Simulation summary

With GAM, we obtain for a neutral Zr vacancy (site 1 of 4) in Zr7CN6 in C2/m (42-atom cell, from the pure elements) (remark: doubtful: it includes the strain energy of another functional's geometry) a defect formation energy of 2.28 eV.
With GGA-PBEsol, we obtain for a neutral Si monovacancy (site 13 of 13) in ordered Sn₀.₁₈₇₅Si₀.₈₁₂₅ in Cm, no. 8 (Sn-rich limit, 48-atom supercell) a defect formation energy of 3.04 eV.
Calculations on a neutral Mg monovacancy in a sheet of Mg₂MnI₆ (pure-element reservoirs, 36-atom supercell) with optPBE-vdW (remark: doubtful: it includes the strain energy of another functional's geometry) yield a defect formation energy of 3.81 eV.
Calculations on neutral C in an interstitial position in ZrOsAs in P31m, no. 157 (pure-element reservoirs, 27-atom supercell) with BLYP (remark: doubtful: it includes the strain energy of another functional's geometry) yield a defect formation energy of 1.50 eV.